delafossite CuYO2 (R-3m), H_i / r2SCAN with HSE06 band edges / emission linewidth at room temperature for hole capture by the -1 charge state: 0.45 eV
Cs3Pr2PmS6 (C2/m), Tb on Pr's site / r2SCAN+rVV10 with HSE06 band edges / emission linewidth at room temperature for electron capture by the +1 charge state: 0.46 eV
strontium gallate (P21), Ga_i / r2SCAN with HSE06 band edges (remark: further charges may be stable) / emission linewidth at room temperature for hole capture by the +1 charge state: 0.66 eV
B6As (R-3m), B vacancy, site 18h at 0.1 0.9 0.38 / r2SCAN with HSE06 band edges (remark: further charges may be stable) / emission linewidth at room temperature for hole capture by the -1 charge state: 0.33 eV
calcium zinc oxysulfide (P63mc), V_Ca / r2SCAN with HSE06 band edges / emission linewidth at room temperature for electron capture by the -1 charge state: 0.49 eV
TaZnO3F (P-1), S_F / r2SCAN with HSE06 band edges (remark: further charges may be stable) / emission linewidth at room temperature for electron capture by the 0 charge state: 0.63 eV
Ga2InTe3 (C2/m), F_Te, site 4i at 0.47 0 0.68 / r2SCAN+rVV10 with HSE06 band edges (remark: further charges may be stable) / emission linewidth at room temperature for electron capture by the +1 charge state: 0.38 eV
wolframite-type scandium niobate (P2/c), H_i / r2SCAN with HSE06 band edges (remark: further charges may be stable) / emission linewidth at room temperature for hole capture by the 0 charge state: 0.66 eV